RPBE + Boltzmann transport with electron-phonon scattering predicts that CdI2-type NiTe2 (remark: the same calculation in r2SCAN missed its lab check on Hall coefficients for a constant mean free path; without dispersion, so weakly bound layers or chains may lie too far apart) has a low-field Hall coefficient R_0 for H ∥ a at T = 295 K of -0.803 ×10⁻¹⁰ m³/C, a normal Hall coefficient at 295 K in a weak magnetic field parallel to c (negative for n-type conduction) of -2.55 ×10⁻¹⁰ m³/C, a directional mean of the ordinary Hall coefficient for ω_cτ ≪ 1 at 295 K (R_H < 0 for electrons) of -1.39 ×10⁻¹⁰ m³/C and a phonon-limited μ_H at 295 K (from directional averages) of 4.8 cm²/Vs. r2SCAN + Boltzmann transport with a constant mean free path gives SrHg2In2 [I4/mmm] (at the r2SCAN equilibrium geometry) (remark: this method missed its lab check; a component's sign depends on the scattering that is assumed) a low-field Hall coefficient R_0 for H ∥ a at T = 295 K of 2.41 ×10⁻¹⁰ m³/C, a normal Hall coefficient at 295 K in a weak magnetic field parallel to c (negative for n-type conduction) of 0.991 ×10⁻¹⁰ m³/C and a directional mean of the ordinary Hall coefficient for ω_cτ ≪ 1 at 295 K (R_H < 0 for electrons) of 1.94 ×10⁻¹⁰ m³/C. LAK + Boltzmann transport with a constant relaxation time predicts that HfRuP [P-62m] (r2SCAN structure) (remark: the same calculation in r2SCAN missed its lab check on Hall coefficients for a constant mean free path; a component's sign depends on the scattering that is assumed; so anisotropic that a polycrystal's value can lie far from the mean) has a low-field Hall coefficient R_0 for H ∥ a at T = 295 K of -0.406 ×10⁻¹⁰ m³/C, a normal Hall coefficient at 295 K in a weak magnetic field parallel to c (negative for n-type conduction) of 17.2 ×10⁻¹⁰ m³/C and a directional mean of the ordinary Hall coefficient for ω_cτ ≪ 1 at 295 K (R_H < 0 for electrons) of 5.47 ×10⁻¹⁰ m³/C. PBEsol + Boltzmann transport with a constant mean free path gives Ta3Ga2 [P4/mbm] (r2SCAN structure) (remark: the same calculation in r2SCAN missed its lab check; so anisotropic that a polycrystal's value can lie far from the mean) a low-field Hall coefficient R_0 for H ∥ a at T = 295 K of 4.95 ×10⁻¹⁰ m³/C, a normal Hall coefficient at 295 K in a weak magnetic field parallel to c (negative for n-type conduction) of -2.33 ×10⁻¹⁰ m³/C and a directional mean of the ordinary Hall coefficient for ω_cτ ≪ 1 at 295 K (R_H < 0 for electrons) of 2.52 ×10⁻¹⁰ m³/C.